First-principles data

At the DFT-r2SCAN level, an In atom (bonded to 5 O and 1 H; to 5 O without the defect; 1.97 Å from the defect) at interstitial H (charge -1; as H on metal; nearest metals Zn at 1.5 Å, In at 2.0 Å, In at 3.3 Å, Zn at 3.6 Å and In at 3.7 Å) in amorphous In-Ga-Zn oxide (In:Ga:Zn = 1:1:2) (remark: such values missed their lab check, which had only other elements; a learned potential made the glass; usually not the lowest form at this charge; includes a lasting rearrangement of the glass) shows a ¹¹⁵In quadrupolar coupling constant C_Q of 277 MHz and an asymmetry parameter of the nuclear quadrupole interaction of 0.17.
According to r2SCAN+rVV10//rev-vdW-DF2, the reaction BN* → B* + N* on Ru(0001) (remark: the same calculation in rev-vdW-DF2 missed its lab check) has an activation energy (Ea) relative to the adsorbed reactant state of 1.06 eV.